ordered In<sub>0.5</sub>Ga<sub>0.5</sub>N in Cc, point defect V<sub>Ga</sub><sup>0</sup> (site 2 of 2), 32-atom cell, chemical potentials of the pure elements by MACE-MPA-0 (machine-learned potential) -> ΔE<sub>f</sub> 5.95 eV
CoIn2 in Fddd, (100) surface, 3.9 Å film by r2SCAN meta-GGA -> workfunction 4.20 eV
bixbyite indium oxide, point defect Bi<sub>In</sub> (site 1 of 2), 1-in-16 replacement by vdW-DF2 (remark: doubtful: it includes the strain energy of another functional's geometry) -> energy of substitution 1.01 eV
YCu<sub>2</sub>O<sub>4</sub> in I4<sub>1</sub>/a by HSE06 hybrid DFT -> maximum site-projected spin moment 0.642 Bohr magnetons